Computed values

vdW-DF3-opt2 gives BaAg2GaSn (100) (space group No. 129) (9.5 Å thick) (remark: doubtful: it includes the strain energy of another functional's geometry) a surface energy of 0.77 J m-2.

HSE06 predicts that AgCu2SnSe4 (space group No. 121) has an electronic DOS in a window of about ±0.4 eV centered on the Fermi energy of 0.449 states/eV per atom.

r²SCAN+SOC gives Ti5Ge (100) (space group No. 65) (7.8 Å thick) an electronic DOS in a window of about ±0.2 eV centered on the Fermi energy of 1.151 states/eV per atom.

HSE12s gives the (010) surface of Zr2ZnAl (space group Amm2) (8.4 Å film) an electron work function of 3.30 eV.

PBEsol gives a (110)-oriented film of Ta3Cr (thickness ≈ 9 Å, Mo substituted for the outermost Cr) an electronic DOS in a window of about ±0.2 eV centered on the Fermi energy of 0.953 states/eV per atom.

HSE06 predicts that Fe2CoPt5Ni4 (space group No. 1) has an electronic DOS in a window of about ±0.4 eV centered on the Fermi energy of 0.314 states/eV per atom, a spin polarisation in the vicinity of the Fermi level of -27.22 % and a max. atomic spin moment m_s of 3.612 μB.

r²SCAN+rVV10 predicts that a neutral vacant aluminum site (site 3 of 4) in ordered Sc0.375In0.125Al0.5N (space group No. 6) (48-atom cell, chemical potentials of the pure elements) (remark: doubtful: it includes the strain energy of another functional's geometry) has a defect formation energy of 9.14 eV.

SOGGA gives Fe2CoNi5 (space group Pbam) an electronic DOS in a window of about ±0.4 eV centered on the Fermi energy of 0.827 states/eV per atom, a spin polarisation in the vicinity of the Fermi level of -54.78 % and a max. atomic spin moment m_s of 2.805 μB.

r²SCAN-L predicts that P substituting for Ge in La2GeI2 (space group R-3m) (1 in 7) (remark: doubtful) has a total spin magnetic moment of the cell of 0.373 μB and a max. atomic spin moment m_s of 0.011 μB.

PBEsol gives zinc incorporated on the copper sublattice (10-fold site) in Ir2Cu3Al5 (space group No. 12) (substituted fraction x = 1/12) an electronic DOS in a window of about ±0.4 eV centered on the Fermi energy of 0.309 states/eV per atom.

r²SCAN predicts that Bi substituting for Sn (site 5 of 5) in SiSn (space group Cm) (1 in 15) has an a of 7.436 Å, a b-axis lattice constant of 4.289 Å, a lattice constant c of 17.47 Å, an average bond length at the dopant site (4 nearest neighbors) of 2.793 Å and an atomic volume change ΔΩ/Ω_0 of 1.585 %.

HISS predicts that a sheet of Sn3S4Se2 (space group R3) (1 layer) has a computed minimum vertical band gap of 2.689 eV and a directionally averaged hole effective mass (harmonic mean) of 0.514 m_0.